DFT results

Crystal, Case, Method, Remark, Vacuum work function [eV]
MoSTe, "sheet, two layers, turned 180°, S over Te", optB88-vdW, doubtful, 3.64
Si, sheet, r2SCAN+rVV10, doubtful, 4.69
TaS2, "two-dimensional structure, bilayer, 180° twist, S on top of S", r²SCAN, -, 5.17
TaSe2, "two-dimensional structure, parallel bilayer, Se-on-Se stacking", PBE+D3(BJ), -, 5.39
TiSeTe, two-dimensional structure, PBE+D3(BJ), doubtful, 4.74
TiSSe, "two-dimensional structure, parallel-stacked bilayer, S on top of Se", DFT-LDA, -, 5.71
HgGeSe2, "sheet, two layers, turned 180°, Se over a hollow", HSE, doubtful: this k-mesh is coarse for a metal, 5.85
HfSeTe, "two-dimensional structure, bilayer, 180° twist, Te on top of Hf", optB88-vdW, doubtful, 5.08
GeBi2SeTe3, "two-dimensional structure, bilayer, 180° twist, Te on top of Se", rev-vdW-DF2, doubtful, 4.40
C, "two-dimensional structure, parallel bilayer, C-on-C stacking", rSCAN, doubtful, 4.40
Pt2STe, "sheet, two layers, parallel, S over Pt", PBE+D3(BJ), doubtful, 4.54
GeBiSbTe4, "two-dimensional structure, parallel-stacked bilayer, Te on top of Ge", rev-vdW-DF2, doubtful, 5.35
NbS2, "sheet, two layers, turned 180°, S over S", DFT-LDA, -, 6.33
TaSSe, sheet, DFT-LDA, doubtful, 5.95
GeBi2Te4, "two-dimensional structure, bilayer, 180° twist, Te on top of Te", HSE, "doubtful: the step to a band edge, which was taken from another method's bands, may not hold here", 4.14
TiSe2, "two-dimensional structure, parallel-stacked bilayer, Se on top of Ti", DFT-LDA, doubtful, 5.61
SnSeTe, "sheet, two layers, turned 180°, Te over Sn", GGA-PBE, doubtful, 5.56
GeSb2S4, "two-dimensional structure, parallel bilayer, S-on-S stacking", rev-vdW-DF2, doubtful, 4.95
Cd2AsI, "two-dimensional structure, parallel-stacked bilayer, I on top of As", DFT-LDA, doubtful, 4.52
VS2, "two-dimensional structure, bilayer, 180° twist, S on top of S", DFT-LDA, doubtful, 6.27
YCl, "two-dimensional structure, bilayer, 180° twist, Cl on top of Cl", PBE+D3(BJ), -, 4.77
GeGaSbTe4, sheet, DFT-LDA, doubtful, 4.95
Ta2SiS2, two-dimensional structure, PBE+D3(BJ), -, 5.10
FeBr2, "sheet, two layers, parallel, Br over a deeper Br", HSE, doubtful: this k-mesh is coarse for a metal, 5.36